First-principles data

r2SCAN+SOC gives NbTiSi2As2 (No. 99) a DOS within ~0.2 eV of EF of 0.294 states/eV per atom.